Computed values

rev-vdW-DF2 run on Ca_W defect in a free-standing 2H-WSe₂ monolayer (remark: not checked against measurements) finished: formation energy of the neutral defect referenced to fcc Ca and bcc W = 1.55 eV
ωB97X-D3(BJ) run on the reactant complex of the gas-phase oxidative addition WCp2 + SiH2Cl2 → W(SiH2Cl)Cp2Cl, triplet finished: Si–Cl distance (bond broken in the reaction) = 2.29 Å, Mayer bond order of the Si–Cl bond broken in the reaction = 0.71, W-Si bond distance (bond that forms during the reaction) = 2.54 Å, Mayer bond index of the W-Si bond that the reaction creates = 0.72, W-Cl bond distance (bond that forms during the reaction) = 3.22 Å, Mayer bond index of the W-Cl bond that the reaction creates = 0.25
HSE06 hybrid DFT run on β-Si₃N₄, Pb-for-Si substitution, charge -1, spin 1/2, about Cs symmetry, nucleus: Pb with 4 N at 2.12 to 2.15 Å, part of the defect and with the most spin (remark: this charge is never the stable one; the isotropic part lacks core polarization) finished: A_iso(²⁰⁷Pb) = 33809 MHz, b for ²⁰⁷Pb (A∥ = a + 2b) = -32.2 MHz
DD-r2SCAN run on alpha-Al₂O₃, complex formed by a Ge-for-Al substitution and a Ca-for-Al substitution, most favourable atomic arrangement for each defect charge (remark: not checked against measurements) finished: minimum principal component of the elastic dipole tensor for q = 0 (positive = expansive) = 15.4 eV, median of the three elastic dipole tensor eigenvalues for the defect with charge 0 (positive when the crystal tends to expand) = 25.3 eV, maximum eigenvalue of the elastic dipole tensor Pij for q = 0 (positive = expansive) = 25.3 eV
r2SCAN with HSE06 band edges run on Si₂CN₄ (Aea2, #41), Cu-for-Si substitution, growth conditions Δμ_Cu = 0 eV and Δμ_Si = -2.98 eV, measured from the elemental solids or gases (remark: the host itself is unstable; the chemical potentials are unsure; not checked against measurements) finished: defect formation energy ΔHD,q (q = +2, EF = EV) = 3.03 eV, defect formation energy ΔHD,q (q = +1, EF = EV) = 3.78 eV, defect formation energy ΔHD,q (q = 0, EF = EV) = 4.84 eV, defect formation energy ΔHD,q (q = -1, EF = EV) = 6.17 eV, defect formation energy ΔHD,q (q = -2, EF = EV) = 8.81 eV, ΔHf (EF = E_VBM + Eg/2) = 3.04 eV
r2SCAN with half a core hole run on amorphous indium gallium zinc oxide with an atomic ratio of In:Ga:Zn = 1:4:1, O atom (neighbours Ga at 1.80 Å (which has 4 O), Ga at 1.92 Å (6 O), Ga at 1.93 Å (5 O)), no defects, quench #2, broadening = 1 eV, energy calibrated to expt. ZnO peak (remark: not checked against measurements; a learned potential made the glass) finished: maximum cross-section σ_max of the 1st of 2 O K-edge absorption peaks = 0.70 Mb, O K-edge XANES peak height (absolute cross section, 2nd of 2 peaks) = 1.07 Mb
rev-vdW-DF2 run on bilayer of GaSe-type Ga2SSe (S-Ga-Ga-Se from the bottom) on PtSe2 sliding from AbC AbbA to AbC BccB stacking, stacking written from the bottom layer up, anion sites capitalized, lattice mismatch fully accommodated by strain (remark: not checked against measurements; sensitive to the choice of valence shells) finished: interlayer binding energy (in AbC AbbA stacking) = 17.13 meV/Å², sliding barrier per unit cell out of AbC AbbA stacking = 22.37 meV per unit cell, areal sliding barrier from AbC AbbA stacking = 1.884 meV/Å^2, ΔEs per unit cell, starting from AbC BccB stacking = 12.69 meV per unit cell, peak interlayer shear stress (out of AbC AbbA stacking) = 446 MPa
r2SCAN on HSE06 geometries run on m-ZrO₂, complex formed by a Ta-for-Zr substitution and a Ga-for-Zr substitution, charge -1, spin 1/2, about C1 symmetry, nucleus: Ga with 6 O at 1.92 to 2.23 Å, part of the defect, 3.71 Å from the atom with the most spin (remark: the isotropic part lacks core polarization; in a test radical the isotropic part was over 25% off the all-electron value) finished: isotropic hyperfine parameter a(⁶⁹Ga) = 38.0 MHz, ⁶⁹Ga anisotropic hyperfine parameter b (A∥ = a + 2b) = 0.57 MHz
scalar-relativistic r2SCAN run on homonuclear pair of neutral lutetium atoms in isolation, lowest electronic state found, head-on collision, vs. center-of-mass energy (remark: not checked against measurements) finished: minimum approach distance at an energy of 1000 eV = 0.745 Å, minimum approach distance at an energy of 3000 eV = 0.567 Å
HSE06 hybrid DFT run on C (Fd-3m), vacancy of C next to a vacancy of C, charge -1, spin 1/2, about Cs symmetry, nucleus: C with 4 C at 1.54 to 1.55 Å, 2.46 Å from the atom with the most spin, mean of 2 alike (remark: may be spin-contaminated) finished: ¹³C Fermi contact term a = 26.6 MHz, dipolar ¹³C hyperfine coupling constant T (A∥ = a_iso + 2T) = 3.41 MHz, ∫(ρ↑ − ρ↓) dV over the atom's Voronoi cell = 0.026 electrons, spin-up minus spin-down s occupation in the atom's PAW sphere = 0.004 electrons, p-orbital spin population in the atom's PAW sphere = 0.016 electrons
ωB97X-D3(BJ) run on gaseous AsH2(NiPr2)⁻, doublet, anion of: (diisopropylamino)arsine (remark: the ion is at best metastable) finished: energy of zero-point vibrations = 5.622 eV
HSE06 hybrid DFT run on β-Ga₂O₃ (C2/m, #12), complex formed by a Li-for-Ga substitution and a Ca-for-Ga substitution, most favourable atomic arrangement for each defect charge (remark: the supercell may bias an open shell's anisotropy; not checked against measurements) finished: dE_f/dε for biaxial strain in the (001) plane, tension positive, q = 0 = -293 meV/%, strain coefficient of the formation energy for uniaxial stress along [100], tension positive, charge state q = 0 = -99 meV/%
RPBE//rev-vdW-DF2 run on AlCp adsorbed on Al-terminated NiAl(100) (remark: the same calculation in rev-vdW-DF2 missed its lab check on binding energies; an adsorbate's ring lies on the surface, and has nearly left its metal) finished: free energy of adsorption with harmonic vibrational contributions at 200 °C and 10 Pa = -0.04 eV, free energy of adsorption with harmonic vibrational contributions at 300 °C and 10 Pa = 0.24 eV, free energy of adsorption with harmonic vibrational contributions at 400 °C and 10 Pa = 0.53 eV
HSE06 ΔSCF run on HfO₂/SiO₂ dielectric stack on the (001) surface of Si₀.₅Ge₀.₅ constrained in plane to the Si lattice constant, O atom (bonded to 1 Si at 1.56 Å and 1 Hf at 2.01 Å with an angle of 126°; 0.1 Å into the amorphous HfO2 from the SiO2/HfO2 interface nearest the channel's upper face) in a stack (remark: atoms' shifts narrowly missed their lab check; one small model of the interface; the alloy is an ordered stand-in; includes this model's interface dipole) finished: ΔEB(O 1s) relative to the average inside the amorphous SiO₂ on the upper channel face = -1.62 eV
HSE06 hybrid DFT run on interstitial C in the Si₄O₅N₂/Si(001) interface region, 0.7 Å into the Si from interface 2, bonded to 1 H + 3 Si at charge +2, bonded to 3 Si at charge -2 (remark: one site in one model) finished: total spin magnetic moment (q = 0) = 0.00 μB, shortest bond length of the C atom, to Si, charge state 0 = 1.753 Å, intrinsic atomic orbital (IAO) partial charge of C in charge state 0 = -1.21 e
r2SCAN meta-GGA run on amorphous indium gallium oxide with an atomic In:Ga ratio of 1:1, O atom (bonded to 1 In and 2 Ga; 3.96 Å from the defect) at an O vacancy (charge 0; the missing O was bonded to 3 In and 1 Ga; nearest metals In at 1.7 Å, In at 2.0 Å, In at 2.4 Å, Ga at 2.4 Å and Ga at 3.4 Å) (remark: such values missed their lab check; a learned potential made the glass; the sign means little, as η is near 1) finished: C_Q(¹⁷O) = -3.99 MHz, quadrupolar asymmetry = 0.90
r2SCAN ΔSCF on r2SCAN+rVV10 geometries run on adsorbate-free cubic-phase TaN(100) with structural distortion, surface Ta atom (bonded to 5 N, and to Cl of the adsorbate; 0.5 Å below the adsorbate-free surface's top heavy atom) beside reacted SiH3Cl (split into SiH2 (on N and Ta), H (on Ta) and Cl (on Ta)), adsorption density 0.65 nm⁻² (remark: its lab check passed, but had no case like this; the thin slab distorts; the surface is metastable, as it has a lower form; the slab is probably too thin, so it may be 0.4 eV off; its calibration, in a metal, may not carry over; other products may be lower) finished: Ta 4f7/2 BE (vs. EF, one-point calibration to experiment) = 24.03 eV
PBE0-D3(BJ)/SMD//B3LYP-D4 run on the aqueous cleavage of the Si-N bond of SiF3-N(CH3)SiH3 (a cluster model of SiCN) by H3PO4, 3 further explicit waters, etchant at 1 mol/L, associative path (remark: this method missed its lab check) finished: ΔG(separated reactants → adduct IM3) at 25 °C = -29.3 kJ mol⁻¹, relative free energy of the product complex (PC) at 25 °C, with the sum of the isolated reactants set to zero = -57.2 kJ mol⁻¹
B2GP-PLYP-D3(BJ)//ωB97X-D3(BJ) run on the gas-phase dissociative electron attachment e⁻ + Zr(NCO)(NMe2)3 → Zr(NCO)(NMe2)2 + NMe2⁻ (remark: not checked against measurements) finished: thermodynamic threshold energy at 0 K = 3.51 eV
HSE06 hybrid DFT run on zincite (ZnO), complex formed by an Al-for-Zn substitution and an Ag-for-Zn substitution, most favourable atomic arrangement for each defect charge (remark: not checked against measurements) finished: minimum principal component of the elastic dipole tensor for q = 0 (positive = expansive) = 3.0 eV, median of the three elastic dipole tensor eigenvalues for the defect with charge 0 (positive when the crystal tends to expand) = 3.1 eV, maximum eigenvalue of the elastic dipole tensor Pij for q = 0 (positive = expansive) = 4.5 eV
r2SCAN+rVV10 run on CoCl₂(101̄4) with one added CoCl₂ unit, reaction Co* + 2 Cl* + Hhfac(g) → CoCl(hfac)(g) + HCl(g) at the added Co atom (originally bonded to 4 Cl), lateral cell area of 1.49 nm² (remark: this method missed its lab check on which materials etch) finished: ΔE_rxn per atom removed (overall reaction) = 1.04 eV
r2SCAN+rVV10 on r2SCAN geometries run on Cu (Fm3̄m, #225), cleavage through a sheet of S on Cu sites in the (111) plane, S areal density 18.09 nm⁻², i.e. 1 per 2D primitive cell, uncharged cell, interlayer spacing 2.06 Å at the cut (remark: the same calculation in r2SCAN missed its lab check) finished: change in relaxed work of separation per S atom (bulk-to-surface segregation energy, negative if embrittling) = -0.79 eV, relaxed (W_sep − W_sep,pure)/W_sep,pure = -61.3 %
r2SCAN+rVV10 run on HfF4(100), ligand transfer F* + HCOOH → HCOO* + HF, which hands HCOO to a top Hf atom (originally bonded to 6 F), 1.52 nm² cell finished: change in zero-point energy from the adsorbed state to the transition state = -0.09 eV, ΔZPE‡ (separated reactants → TS) = -0.01 eV, ΔZPE of adsorption before reaction = 0.08 eV
r2SCAN-D4/SMD//B3LYP-D4 run on aqueous Si-Si bond cleavage of SiH(OH)-Si by water with NH₃ assisting, ten-atom silicon cage capped with H, edge site, as on the (100) face (cluster model), extra explicit H2O: 3, etchant: 1 mol/L, pathway: direct, no adduct (remark: this method missed its lab check) finished: ΔG of the reactant complex vs. separated reactants (25 °C) = 5.3 kJ mol⁻¹, G_TS1 − ΣG(isolated reactants) at 25 °C (forming Si–O and breaking Si–Si with H transfer) = 36.1 kJ mol⁻¹, intermediate free energy referenced to the free reactants (bond broken, entering group bonded to the centre, 25 °C) = 12.2 kJ mol⁻¹, G(TS2) − G(separated reactants) for H transfer at 25 °C = 15.0 kJ mol⁻¹, relative free energy of the product complex (PC) at 25 °C, with the sum of the isolated reactants set to zero = -63.1 kJ mol⁻¹
r2SCAN+rVV10 run on a-InGaZnO₄ with 6.9 surface OH sites per nm², band of the skeletal bend at Si bonded to four O (mixed with the skeletal bend at O bonded to C and Si; rock of CH3 bonded to C; the higher in wavenumber of 2 such; one mode per cell) at the reacting site after the step O-H* + Si(OEt)4 → O-Si(OEt)3* + EtOH, lateral cell size 1.2 nm² (remark: not checked against measurements; one small patch, and a learned potential made the glass; the product may have lower forms) finished: surface-normal component of the infrared intensity per cell = 0.1 km/mol
r2SCAN meta-GGA run on amorphous indium gallium zinc oxide with an atomic ratio of In:Ga:Zn = 1:2:1, O atom (bonded to 1 In and 2 Ga; 3.82 Å from the defect) at an O vacancy holding one H (charge -1; as H on metal; the missing O was bonded to 1 In, 1 Ga and 1 Zn; nearest metals Zn at 1.7 Å, Ga at 1.9 Å, In at 2.6 Å, Ga at 3.0 Å and Ga at 3.4 Å) (remark: not checked against measurements; a learned potential made the glass; it may ionize in a larger cell; metals trap two of the electrons, and in HSE06 such forms are almost never as stable as charge +1; without the cell's charged background, about 0.2 eV higher per unit of positive charge; with the core hole its sign may differ) finished: O 1s binding energy shift in the initial-state approximation, relative to the O mean in the pristine film = 0.12 eV, defect-induced initial-state shift in the O 1s binding energy of the same atom = 0.24 eV
RPBE//r2SCAN+rVV10 run on I-covered Nb(110) at a coverage of 9.8 I atoms/nm², starting from the clean surface, reaction 1/2 I2(g) → I(surface), lateral cell area of 0.92 nm² (remark: r2SCAN+rVV10 missed its lab check; a rebuilt layer, which a real surface needn't reach) finished: mean reaction energy between zero coverage and this coverage = -1.36 eV, coverage-averaged reaction energy, 6.5 nm⁻² → this coverage = 0.05 eV
r2SCAN ΔSCF run on amorphous In-Zn oxide (In:Zn = 5:1), O atom (neighbours In at 2.12 Å (which has 5 O), In at 2.23 Å (6 O), In at 2.40 Å (6 O), In at 2.43 Å (6 O); 1.73 Å from the defect) at an O vacancy with one H 4.1 Å away (charge +1; as H on metal; the missing O was bonded to 4 In; the metals nearest to the vacant site are In at 2.2 Å, In at 2.3 Å, In at 2.5 Å, In at 2.7 Å and Zn at 2.9 Å) (remark: not checked against measurements; a learned potential made the glass; without the cell's charged background, about 0.2 eV higher per unit of positive charge) finished: O 1s chemical shift in binding energy, referenced to the average of all O sites in the defect-free film = 0.10 eV
r2SCAN meta-GGA run on an extra F atom in amorphous Ta50Si20N30, in one cell, at the highest saddle of the easiest endless path, with nearby atoms Ta 2.02, Ta 2.27, N 2.36 Å away (remark: a learned potential made the glass; no mode is imaginary here, as the unstable one also moves the host) finished: fluorine vibrational wavenumber in the fixed host (lowest of three modes) = 86 cm^-1, frozen-host F vibrational frequency ν2 (second of three in ascending order) = 281 cm^-1, vibrational frequency ν_max of F (highest of 3 modes, fixed host) = 496 cm^-1
HSE06 at r2SCAN's lattice run on wurtzite AlN (P63mc), Y on Al's site next to interstitial N, charge +3, C1 symmetry (remark: the structure may be metastable in r2SCAN) finished: nitrogen–nitrogen bond distance (shortest in the defect centre) = 1.242 Å
r2SCAN+rVV10 run on hydroxylated anatase TiO₂(001) surface with a terminal OH density of 4.7 nm⁻², reaction O-H* + O-Ti(NEt2)3* → (O)2Ti(NEt2)2* + HNEt2 (later ligand exchange; following O-H* + Ti(NEt2)4 → O-Ti(NEt2)3* + HNEt2; the grafted Ti is bonded to one O of the surface), 1.28 nm² slab cell (remark: may be largely strain) finished: zero-point correction to ΔE_rxn, to the separated products = 0.02 eV
r2SCAN+rVV10 run on isolated Ti adatom on Ru(0001) under 1.5% biaxial compressive strain finished: nearest-neighbor Ru distance at the lowest-energy site = 2.37 Å, height h at the preferred adsorption site, above the top atom of the clean surface = 1.79 Å, q_Bader at the most stable adsorption site = 1.13 e, absolute Hirshfeld spin moment of the adatom at its most stable site = 0.00 μB, relative energy of the hcp site with respect to the fcc site = -0.372 eV